DFT results

[r2SCAN meta-GGA] Ga3Si5P2 in R-3m: magnetization M = 0.0 μB per atom
[HSE06 hybrid DFT] ordered In0.5Ga0.5Se0.5S0.5 in P63mc: calculated minimum direct band gap = 1.59 eV
[rev-vdW-DF2] mercury oxide Hg2O in P-1: mean atomic volume = 20 Å³ per atom
[r2SCAN, of the electrons alone] sodium aluminum selenide NaAlSe2 in I4/mcm: birefringence = 0.191, refractive index = 2.254